formula	symmetry	system	method	remark	⁴⁷Ti QCC [MHz]
anatase TiO2	I41/amd	Cu on Ti's site, charge +2, spin 5/2, about Cs symmetry, nucleus: Ti with 6 O at 1.83 to 2.32 Å, 3.33 Å from the atom with the most spin	PBEsol on HSE06 geometries	not checked against measurements; a lower, rearranged state exists	36.6